DFT (r2SCAN) run on AgCuTeO (100) [P4/nmm], 3.8 Å film (remark: doubtful) finished: density of states within about 0.2 eV of the Fermi energy = 0.316 states/eV per atom
BEEF-vdW run on La₂Sc (101̄0) [R32], 7.1 Å film finished: density of states within about 0.2 eV of the Fermi energy = 1.907 states/eV per atom
TASK run on YScRuAg [P4mm] finished: density of states within about 0.2 eV of the Fermi energy = 0.528 states/eV per atom
MS-PBEl run on SiTe [P3̄m1], sheet, 4 layers finished: density of states within about 0.2 eV of the Fermi energy = 0.114 states/eV per atom
r2SCAN-L run on La₈Ag₂Al (110) [C2/m], 14.8 Å film finished: density of states within about 0.2 eV of the Fermi energy = 1.238 states/eV per atom
HISS run on Co8Ga [I4/mmm] finished: density of states within about 0.2 eV of the Fermi energy = 0.307 states/eV per atom, spin polarization P close to the Fermi level = -33.27 %, highest spin moment of any atom = 1.843 μB
DFT (PBEsol) run on YGe₃ (100) [Cmcm], 4.0 Å film (remark: doubtful) finished: density of states within about 0.2 eV of the Fermi energy = 0.579 states/eV per atom
DFT (r2SCAN) run on CaAuZn3 [I4mm] finished: density of states within about 0.2 eV of the Fermi energy = 0.439 states/eV per atom
HSE12s run on ZrCoC (101̄0) [P6̄2m], 20.6 Å film finished: density of states within about 0.2 eV of the Fermi energy = 0.177 states/eV per atom, spin polarization P close to the Fermi level = 48.48 %, highest spin moment of any atom = 2.212 μB
DFT (PBEsol) run on ordered InAs₀.₄Sb₀.₆ (112̄0) [R3̄m], 6.1 Å film finished: density of states within about 0.2 eV of the Fermi energy = 0.531 states/eV per atom
mTASK run on BaFeRhAs₂ (100) [I4̄m2], 6.0 Å film finished: density of states within about 0.2 eV of the Fermi energy = 0.296 states/eV per atom, spin polarization P close to the Fermi level = 4.34 %, highest spin moment of any atom = 3.132 μB
DFT (PBEsol) run on Ir₄Co₅ [I4/mmm] finished: density of states within about 0.2 eV of the Fermi energy = 1.406 states/eV per atom, spin polarization P close to the Fermi level = -5.66 %, highest spin moment of any atom = 1.181 μB
HISS run on Zr4AlAs [P4/mcc], (101) surface, 8.4 Å film finished: density of states within about 0.2 eV of the Fermi energy = 0.550 states/eV per atom
DFT (PBEsol) run on MnFe₅Co₂ (010) [Cmm2], 5.9 Å film (remark: doubtful: the cells may be in different spin or electronic states, so their differences needn't come from the stated change) finished: density of states within about 0.2 eV of the Fermi energy = 1.115 states/eV per atom, spin polarization P close to the Fermi level = -33.70 %
DFT (r2SCAN) run on ordered Hf₀.₅Ti₀.₅N [P6₃/mmc] finished: density of states within about 0.2 eV of the Fermi energy = 0.057 states/eV per atom
DFT (PBEsol) run on rhombohedral CaC₆ (101̄0), 6.2 Å film (remark: doubtful) finished: density of states within about 0.2 eV of the Fermi energy = 0.266 states/eV per atom